Relaxed structures from a DFT study of the recoil ejection of Cl from the surface of initially bare amorphous InGaZnO4, then modified (added HCl: 3.4 per nm²)

They can include metastable forms, forms that only their symmetry keeps from distorting, and reference structures, such as a clean host or a free molecule. Many lattices were held, and may come from another functional. Learned potentials proposed many of the starting structures, and made any amorphous part.

A slab (4 Cl, 12 Ga, 10 H, 12 In, 51 O and 12 Zn atoms), relaxed in r2SCAN with the first 49 atoms held:
101
Lattice="10.829 0 0 0.3179 10.7511 0 0 0 26" pbc="T T F"
H 6.159 1.301 2.038
H 9.985 6.903 2
O 6.706 1.677 2.732
H 1.831 8.44 2.737
O 10.09 6.826 2.95
O 8.868 9.608 3.05
H 6.772 5.285 3.134
O 2.513 8.651 3.381
H 3.297 10.146 3.561
Zn 3.717 7.121 3.902
Zn 6.086 3.032 4.03
O 6.423 4.947 3.963
O 2.601 5.678 4.016
In 7.698 0.346 4.124
Zn 0.766 6.134 4.088
Ga 9.493 8.29 4.071
O 3.888 10.652 4.162
O 5.386 7.717 4.442
O 4.489 2.702 5.114
O 0.259 7.92 5.051
O 1.716 3.176 5.243
Zn 1.709 9.127 5.236
Ga 4.83 9.322 5.173
O 7.258 2.042 5.269
In 2.622 1.39 5.402
H 9.552 5.044 5.396
O 10.501 5.272 5.447
O 6.345 10.305 5.376
O 8.415 7.617 5.45
In 3.377 4.463 5.578
In 6.727 6.307 5.645
O 9.246 10.389 5.787
O 0.994 0.127 5.881
O 3.435 8.629 6.243
In 5.629 1.426 6.6
O 8.09 4.944 6.619
O 4.987 5.459 6.582
Ga 10.218 0.599 6.681
O 9.913 2.411 6.734
Zn 8.079 2.971 6.749
In 10.23 7.105 6.838
In 7.68 9.351 6.783
In 0.573 3.853 6.89
O 3.678 0.929 7.12
O 2.184 5.177 7.183
Zn 4.381 7.154 7.381
O 6.287 7.765 7.385
O 6.467 2.804 7.964
Zn 2.419 8.977 7.968
O 0.557 8.516 7.899
O 6.58 0.077 7.973
O 1.558 2.373 8.221
O 10.4 5.523 8.212
Zn 5.666 4.578 8.262
O 8.759 8.329 8.436
O 10.025 0.363 8.545
Ga 8.669 4.961 8.455
Ga 2.937 1.238 8.872
O 3.285 7.336 8.921
Ga 7.129 7.561 9.135
Ga 10.234 9.354 9.082
O 8.923 3.262 9.185
O 7.161 5.72 9.211
In 2.269 5.434 9.282
O 3.009 10.143 9.346
In 6.532 1.259 9.601
In 10.795 2.196 9.573
O 4.24 4.624 9.624
O 4.445 1.691 9.903
Zn 4.09 8.604 10.156
O 5.974 8.552 10.198
O 1.033 4.074 10.579
O 1.618 1.36 10.704
O 1.114 6.661 10.711
Ga 4.781 3.314 10.765
O 10.749 9.629 10.856
O 7.462 0.016 11.015
O 6.607 2.924 11.013
Ga 8.397 3.337 10.996
Zn 1.805 10.256 10.981
H 1.679 7.263 11.231
O 8.297 7.883 11.336
O 9.096 4.966 11.393
O 9.71 2.124 11.496
Ga 7.017 9.204 11.596
Ga 10.96 5.373 11.734
Zn 9.202 0.341 11.814
In 1.703 2.735 12.246
Zn 10.181 8.383 12.214
Cl 2.951 8.697 12.199
O 3.78 3.402 12.326
Ga 8.364 6.348 12.41
O 10.153 6.662 12.95
H 4.234 3.121 13.133
O 0.946 4.458 13.184
O 6.893 5.78 13.248
Cl 6.103 9.197 13.54
H 6.373 6.515 13.604
Cl 9.73 10.026 13.796
Cl 1.761 1.198 14.055
H 0.562 4.544 14.063
